First-principles data

Mo4Ir3Rh (space group I4/mmm) by PET-OMAD-S (machine-learned potential) → transverse speed of sound in a polycrystal 3.246 km/s, elastic Debye temperature 441.1 K
Ag2 Cl6 Rb1 Y1 (space group R$\bar{3}$, no. 148) by DFT-PBEsol → shear modulus (Hill average) 5.20 GPa, Young's modulus (Hill average) 13.97 GPa, elastic constant C11 26.12 GPa, elastic constant C12 13.74 GPa, elastic constant C13 8.93 GPa
ScZn2NiB (space group P4/mmm) by DFT-PBEsol → elastic constant C33 263.5 GPa, elastic constant C44 37.27 GPa, Poisson's ratio (Hill average) 0.382, longitudinal speed of sound in a polycrystal 5.287 km/s, transverse speed of sound in a polycrystal 2.312 km/s, elastic Debye temperature 329.3 K
Br1 Cl5 Mn1 Rb2 (space group I4mm, no. 107) by DFT-HSE06 → theoretical band gap 1.7 eV